Simulation summary

Crystal & Space group & Case & Theory & Cell volume per atom [Å³ per atom] \\
\hline
RuCu₃ & Pmmm & - & r2SCAN meta-GGA & 12.1 \\
Mg₄IrCu & I422 & at 7.5 GPa & r2SCAN+SOC & 16.5 \\